## arsenopyrite-type IrN2
r²SCAN+D3(BJ)-ATM results
calculated bandgap energy: 0.51 eV

## MgVSn (P4/nmm), at 4 GPa
HSE12s+SOC results
calculated bandgap energy: 0.00 eV

## Ni4Ti2ZrHfGe4 (Pm), applied [010]–[001] shear of +3.38%
r²SCAN results
calculated bandgap energy: 0.62 eV

## BeMg3TeS3 (R3m)
r²SCAN+D4 results
calculated bandgap energy: 2.34 eV